rhombohedral SrNiCuIn (space group R3m, rhombohedral) | DFT-r2SCAN | volume per atom: 22 A^3/atom
monoclinic K2(PF6)F2 (space group C2/m, monoclinic) | DFT-r2SCAN | volume per atom: 16 A^3/atom
CaMg2Ag4Zn (space group R-3m) | DFT-r2SCAN | bulk elastic modulus: 51 GPa
trigonal Cs2NaIrH6 (space group P-3m1, trigonal) | DFT-r2SCAN | principal EFG component V_zz at the Cs site: 11.3 ×10²¹ V/m² | EFG asymmetry parameter η at the Cs site: 0.00 | size of the Cs NMR quadrupolar coupling C_Q: 0.939 MHz | highest-frequency Cs NQR line: 0.201 MHz | principal EFG component V_zz at the Na site: -3.93 ×10²¹ V/m² | EFG asymmetry parameter η at the Na site: 0.00
monoclinic C12H16N2O4Se (space group C2, monoclinic) | r2SCAN+rVV10 | ΔE(VB1–VB2): 0.03 eV
monoclinic FeSbF4 (space group C2/m, monoclinic) | r2SCAN+U shifted to the HSE06 gap | index of refraction along a at a wavelength of 589 nm: 1.80 | RI at 589 nm (along b): 1.86 | index of refraction at 589 nm for light polarized perpendicular to the ab-plane: 2.20
rhombohedral LaAl3H12 (space group R-3m, rhombohedral) | DFT-r2SCAN | conduction-band effective mass: 2.00 m_0
monoclinic KLiPbS2 (space group C2/m, monoclinic) | r2SCAN with spin–orbit coupling | r²SCAN bandgap including SOC: 2.02 eV